First-principles data

melt-quenched amorphous InGaZnO<sub>4</sub> (quench rate 3 K/ps), O atom (bonded to 1 In, 1 Ga and 1 Zn; 3.94 Å from the defect) at interstitial H (charge -1; as a hydroxyl; nearest metals Zn at 2.3 Å, Ga at 2.3 Å, In at 2.5 Å, Ga at 2.8 Å and In at 2.8 Å) by LAK on r²SCAN geometries (remark: such values missed their lab check; a learned potential made the glass; it may ionize in a larger cell; metals trap two of the electrons, and in HSE06 such forms are almost never as stable as charge +1) → quadrupole coupling C_Q of ¹⁷O -3.98 MHz